Calculated properties

ThNF [P63mc]
functional: HSE06
magnetization M: 0.00 μB/atom